Simulation summary

amorphous La54Y36Sr10 oxynitride with 20% N / r2SCAN+rVV10 (remark: a learned potential made the glass) / density 5.617 g cm⁻³ / Young's modulus (Y) 76.2 GPa / ⟨CN_cation⟩ 5.63 / average distance between bonded atoms 2.406 angstrom / formation energy -3.14 eV per atom
amorphous In58Ga28W14 oxide / r2SCAN+rVV10 (remark: a learned potential made the glass) / density 6.523 g cm⁻³ / Young's modulus (Y) 98.6 GPa / ⟨CN_cation⟩ 5.29 / average distance between bonded atoms 2.048 angstrom / formation energy -1.93 eV per atom
amorphous zinc tin aluminum tungsten oxide (Zn0.5Sn0.2Al0.16W0.14O1.56) / r2SCAN+rVV10 (remark: a learned potential made the glass) / density 5.697 g cm⁻³ / Young's modulus (Y) 94.9 GPa / ⟨CN_cation⟩ 4.75 / average distance between bonded atoms 1.953 angstrom / formation energy -2.00 eV per atom
amorphous Sb15Se85 / r2SCAN+rVV10 (remark: a learned potential made the glass) / density 4.580 g cm⁻³ / Young's modulus (Y) 13.5 GPa / average distance between bonded atoms 2.482 angstrom / formation energy 0.00193 eV per atom
amorphous Te-Sb (19 at.% Sb, balance Te) / r2SCAN+rVV10 (remark: a learned potential made the glass) / density 5.816 g cm⁻³ / Young's modulus (Y) 20.3 GPa / average CN 2.47 / average distance between bonded atoms 2.884 angstrom / formation energy 0.0619 eV per atom
amorphous tin gallium indium zirconium oxide (Sn0.4Ga0.23In0.19Zr0.18O1.79) / r2SCAN+rVV10 (remark: a learned potential made the glass) / density 6.051 g cm⁻³ / Young's modulus (Y) 126 GPa / ⟨CN_cation⟩ 5.62 / average distance between bonded atoms 2.063 angstrom / formation energy -2.17 eV per atom
amorphous Te-Sb-Ge (14 at.% Sb and 10 at.% Ge, balance Te) / a learned potential / density 5.775 g cm⁻³ / number of atoms per unit volume 28.67 atoms/nm³ / mean coordination number (MCN) 2.812
amorphous tin indium germanium oxide (Sn0.42In0.32Ge0.26O1.84) / r2SCAN+rVV10 (remark: a learned potential made the glass) / density 6.194 g cm⁻³ / Young's modulus (Y) 110 GPa / ⟨CN_cation⟩ 5.47 / average distance between bonded atoms 2.039 angstrom / formation energy -1.76 eV per atom
amorphous Sb25Ge12.5Se34.4S28.1 / a learned potential / density 4.206 g cm⁻³ / number of atoms per unit volume 33.47 atoms/nm³ / mean coordination number (MCN) 2.553
amorphous silicon yttrium aluminum oxide (Si0.52Y0.37Al0.11O1.76) / r2SCAN+rVV10 (remark: a learned potential made the glass) / density 3.562 g cm⁻³ / Young's modulus (Y) 83.8 GPa / ⟨CN_cation⟩ 4.93 / average distance between bonded atoms 1.978 angstrom / formation energy -3.33 eV per atom
amorphous Hf-Ti-La-O (cation ratio Hf:Ti:La = 86:9:5) / r2SCAN+rVV10 (remark: a learned potential made the glass) / density 8.934 g cm⁻³ / Young's modulus (Y) 143 GPa / ⟨CN_cation⟩ 6.51 / average distance between bonded atoms 2.126 angstrom / formation energy -3.70 eV per atom
amorphous Ni-Ta (33 at.% Ta, balance Ni) / DFT (r2SCAN) (remark: a learned potential made the glass) / density 12.69 g cm⁻³ / average CN 12.1 / average distance between bonded atoms 2.633 angstrom / formation energy -0.153 eV per atom
amorphous Se-Sb-Ge (22 at.% Sb and 13 at.% Ge, balance Se) / r2SCAN+rVV10 (remark: a learned potential made the glass) / density 4.711 g cm⁻³ / Young's modulus (Y) 16.1 GPa / average CN 2.55 / average distance between bonded atoms 2.521 angstrom / formation energy -0.183 eV per atom
amorphous Hf23.7Si9.5Zr5O32.8N29.1 / r2SCAN+rVV10 (remark: a learned potential made the glass) / density 7.732 g cm⁻³ / Young's modulus (Y) 154 GPa / ⟨CN_cation⟩ 5.45 / average distance between bonded atoms 2.062 angstrom / formation energy -2.55 eV per atom
amorphous S-Ga-Sb (13 at.% Ga and 7 at.% Sb, balance S) / r2SCAN+rVV10 (remark: a learned potential made the glass) / density 2.799 g cm⁻³ / Young's modulus (Y) 18.8 GPa / average distance between bonded atoms 2.244 angstrom / formation energy -0.176 eV per atom
amorphous Al-La-Zr-O (cation ratio Al:La:Zr = 77:18:5) / r2SCAN+rVV10 (remark: a learned potential made the glass) / density 4.011 g cm⁻³ / Young's modulus (Y) 129 GPa / ⟨CN_cation⟩ 5.07 / average distance between bonded atoms 2.013 angstrom / formation energy -3.36 eV per atom
amorphous tin germanium indium oxide (Sn0.42Ge0.3In0.28O1.86) / r2SCAN+rVV10 (remark: a learned potential made the glass) / density 6.118 g cm⁻³ / Young's modulus (Y) 106 GPa / ⟨CN_cation⟩ 5.49 / average distance between bonded atoms 2.030 angstrom / formation energy -1.75 eV per atom
amorphous La74Al15Zr6Hf5 oxide / r2SCAN+rVV10 (remark: a learned potential made the glass) / density 6.051 g cm⁻³ / Young's modulus (Y) 84.9 GPa / ⟨CN_cation⟩ 6.22 / average distance between bonded atoms 2.361 angstrom / formation energy -3.65 eV per atom
amorphous Al66Si34 oxide / a learned potential / density 2.665 g cm⁻³ / number of atoms per unit volume 79.24 atoms/nm³ / ⟨CN_cation⟩ 4.26
amorphous Hf51Zr25Si12Ta12 oxide / r2SCAN+rVV10 (remark: a learned potential made the glass) / density 7.501 g cm⁻³ / Young's modulus (Y) 128 GPa / ⟨CN_cation⟩ 6.05 / average distance between bonded atoms 2.064 angstrom / formation energy -3.51 eV per atom
amorphous Si80La15Zr5 oxynitride with 35% N / r2SCAN+rVV10 (remark: a learned potential made the glass) / density 3.505 g cm⁻³ / Young's modulus (Y) 120 GPa / ⟨CN_cation⟩ 4.54 / average distance between bonded atoms 1.915 angstrom / formation energy -2.40 eV per atom
amorphous tantalum barium oxide (Ta0.73Ba0.27O2.095) / r2SCAN+rVV10 (remark: a learned potential made the glass) / density 7.194 g cm⁻³ / Young's modulus (Y) 73.8 GPa / ⟨CN_cation⟩ 6.42 / average distance between bonded atoms 2.270 angstrom / formation energy -3.17 eV per atom
amorphous Si73Sr27 oxide / r2SCAN+rVV10 (remark: a learned potential made the glass) / density 3.020 g cm⁻³ / Young's modulus (Y) 61.6 GPa / ⟨CN_cation⟩ 4.75 / average distance between bonded atoms 2.008 angstrom / formation energy -3.08 eV per atom
amorphous Al16.6Si16.6Ca8.3O42N16.4 / r2SCAN+rVV10 (remark: a learned potential made the glass) / density 2.873 g cm⁻³ / Young's modulus (Y) 118 GPa / ⟨CN_cation⟩ 4.50 / average distance between bonded atoms 1.932 angstrom / formation energy -2.60 eV per atom